Calculated properties

gaseous SeCl(NEt2), name: chloro(diethylamido)selenium by r2SCAN-D4//ωB97X-D3(BJ) (remark: not checked against measurements; the ion is at best metastable) => adiabatic ionization energy 7.74 eV
gaseous triaz, name: the neutral radical of the 1,3-diisopropyltriazenido ligand by CCSD(T)//ωB97X-D3(BJ) => adiabatic ionization energy 6.49 eV, adiabatic electron affinity 1.95 eV